First-principles data

* Mg<sub>2</sub>ZnHgSe<sub>4</sub> (Cm), uniaxially strained by +2% along [100], zero transverse strain: rSCAN computed VBM–CBM gap 1.4 eV
* Ca<sub>4</sub>FeNi<sub>2</sub>C<sub>5</sub> (C2/m), -1.5% (001) biaxial strain: hybrid DFT (HSE06) (remark: not the ground state; doubtful: the run may have ended in a false, metastable or unconverged electronic or spin state) average DOS within approximately ±0.4 eV of the Fermi level 0.163 states/eV per atom, spin polarisation of the electronic states near the Fermi level -14.57 %, highest spin moment of any atom 2.974 μ_B, strain energy 20.26 meV per atom, average in-plane stress (tensile positive) -1.758 GPa
* MgZnV2O6 (Amm2), spins parallel: PBEsol+U highest spin moment of any atom 0.744 μ_B
* Co<sub>6</sub>PtNi (C2/m), ε_[100] = +1.2%, uniaxial: DFT (PBEsol) magnetic moment per atom 1.4 μ_B/atom
* CeNi<sub>3</sub>B<sub>2</sub> (P6/mmm): RPA@r²SCAN (remark: doubtful: it includes the strain energy of another functional's geometry) heat of formation -0.3 eV per atom
* In<sub>5</sub>AlN<sub>4</sub>P<sub>2</sub> (P3m1), ε_[11-20] = +2%, uniaxial: PET-OMat-S (machine-learned potential) strain energy 1.825 meV per atom, applied uniaxial stress (σ > 0 for tension) 1.670 GPa
* IrMn (P4/mmm), +2.4% shear deformation between [110] and [001]: WC average DOS within approximately ±0.4 eV of the Fermi level 0.974 states/eV per atom, highest spin moment of any atom 1.956 μ_B
* C<sub>5</sub>H<sub>5</sub>Cl<sub>3</sub>Ti (P2<sub>1</sub>/m), under 2 GPa: HSE06+D3(BJ) (remark: doubtful) harmonic average of the effective mass of holes over crystal directions 3.392 m0